- Mn₂Co₃Si (space group P6₃/mmc): MACE-MPA-0 (machine-learned potential) lowest zone-center optical phonon frequency (negative if imaginary) 91.92 1/cm
- Hf₂Nb₂Ge₃ (space group C2/m): PET-MAD-S 1.6 (machine-learned potential) Hill shear modulus 72.95 GPa, Young's modulus E in the Hill approximation 186.2 GPa, Poisson's ratio (Voigt–Reuss–Hill average) 0.276, longitudinal sound velocity v_l (polycrystalline) 4.869 km s⁻¹, polycrystalline transverse sound velocity 2.708 km s⁻¹, Θ_D (elastic) 341.7 K